Simulation summary

Task: estimate the r²SCAN result for Ag₃ZnIn₂ (No. 15).
Answer: volume 19.0 Å³ per atom

Task: estimate the r²SCAN result for Ta₃Nb₂Mo₂ (No. 166).
Answer: permittivity at 633 nm (ε1) -2.2 and permittivity at 633 nm (ε2) 23